First-principles data

HSE06-D3(BJ)//r²SCAN+rVV10 with a ωB97M-V cluster correction predicts that the etch step (*O)3SiF + COF2(g) → (*O)2SiF2 + *OCOF (COF2 breaking the Si-O back bond) on a-SiO₂ with F at an areal density of 4.1 × 10¹⁴ cm⁻² (reacting Si: initial d(Si-F) = 1.56 Å, d(Si-O) = 1.61, 1.62, 1.64 Å, 1.64 Å bond broken, 1.45 nm² supercell) (remark: not checked against measurements; one patch of a glass that a learned potential made; one site of one small amorphous model; the surface is metastable, as it has a lower form) has an adsorption energy before reaction (negative if bound) of -0.33 eV and a reaction energy (from the separated reactants to the product) of -1.62 eV.